{"formula": "freestanding anatase-phase (I41/amd) TiO₂ nanosheet with (101) faces and 4 cation layers", "case": "(2×1) surface cell of 39 Å², 2 NH₃ adsorbed per side", "xc": "r2SCAN+rVV10", "remark": "not checked against measurements; these methods wrongly put other TiO2 phases below rutile", "E_rel (refs. bulk P42/mnm rutile and free NH₃, 0 K) [meV per cation]": -15.6, "bulk energy of the corresponding polymorph with respect to rutile (P42/mnm) [meV per cation]": -4.3}